Simulation summary

gaseous YF2⁻, singlet, anion of: yttrium difluoride
functional: ωB97X-D3(BJ)
center-to-ligand Y-F separation: 2.023 angstrom
angle subtended at Y by two F atoms: 114 °

gaseous YF3, name: yttrium trifluoride
functional: ωB97X-D3(BJ)
center-to-ligand Y-F separation: 2.007 angstrom
angle subtended at Y by two F atoms: 120 °